Computed values

CaPd2PAs (space group No. 107)
functional: r2SCAN-L
density of states within about 0.2 eV of the Fermi level: 0.402 states/eV per atom

intermetallic YRuGa (space group No. 189)
functional: MS0
density of states within about 0.2 eV of the Fermi level: 0.733 states/eV per atom

ZrTiAs (space group I4/mmm)
functional: PBEsol+SOC
density of states within about 0.2 eV of the Fermi level: 0.549 states/eV per atom

TaZrVN3 (space group P-6), on the lattice of TaNbVN3
functional: BEEF-vdW
density of states within about 0.2 eV of the Fermi level: 0.388 states/eV per atom

Heusler NbNi2Ga
functional: r²SCAN
density of states within about 0.2 eV of the Fermi level: 0.568 states/eV per atom
mean Fermi velocity: 3.500 10⁵ m/s
Drude plasma energy (mean over directions): 3.924 eV
resistivity times mean free path, ρλ (mean over directions): 12.67 10⁻¹⁶ Ω m²

intermetallic HfRhPtAl (space group No. 119)
functional: LDA (VWN)
density of states within about 0.2 eV of the Fermi level: 0.209 states/eV per atom
mean Fermi velocity: 3.760 10⁵ m/s

ScAgSi (space group P-6m2)
functional: AM05
density of states within about 0.2 eV of the Fermi level: 0.481 states/eV per atom
mean Fermi velocity: 4.960 10⁵ m/s

intermetallic Ni3Cu (space group No. 139)
functional: HSE
density of states within about 0.2 eV of the Fermi level: 0.394 states/eV per atom
spin polarisation near the Fermi level: -43.35 %
largest spin moment on one atom: 0.929 μB

intermetallic VNb3 (space group No. 225)
functional: HSE
density of states within about 0.2 eV of the Fermi level: 1.236 states/eV per atom
mean Fermi velocity: 5.537 10⁵ m/s

MnP-type vanadium monosulfide
functional: DFT-LDA
density of states within about 0.2 eV of the Fermi level: 0.898 states/eV per atom

intermetallic TiNbIn (space group No. 107)
functional: HSE03
density of states within about 0.2 eV of the Fermi level: 0.954 states/eV per atom
mean Fermi velocity: 2.886 10⁵ m/s

RhNiAl2 (space group Fm-3m)
functional: BEEF-vdW
density of states within about 0.2 eV of the Fermi level: 0.622 states/eV per atom
mean Fermi velocity: 4.906 10⁵ m/s